First-principles data

formula	symmetry	system	theory	remark	result
tetragonal Zr₃ZnIn₂	#123	substitutional lead impurity at the indium site, 1 in 18	MS-PBEl	-	density of states within about 0.4 eV of the Fermi level 0.742 states/eV per atom
trigonal SrZn₂F₆ (112̄0)	#162	8.0 Å film	HISS	doubtful: it includes the strain energy of another functional's geometry	surface energy 0.56 J/m2
ScO2	C2/m	Mg substituting for Sc, 1 in 8	r2SCAN meta-GGA	-	substitution energy 4.76 eV
monoclinic CuNb₂Se₆	#12	two-dimensional structure, 1 layer	r2SCAN+D3(BJ)-ATM	-	density of states within about 0.2 eV of the Fermi level 0.387 states/eV per atom